Computed values

* tetragonal GeO2, substitutional Se on the O site: r2SCAN with HSE06 band edges ZPL energy for electron capture by the +1 charge state 1.88 eV, relaxation energy E_rel (electron capture, initial charge +1) 0.86 eV, average vibrational quantum for electron capture by a centre of charge +1 69 meV, HR factor S, lower limit (e⁻ capture, charge state +1) 12.5, classical energy barrier to non-radiative electron capture by the defect in charge state +1 0.30 eV, luminescence band width at room temperature for capture of an electron by the defect with charge +1 0.62 eV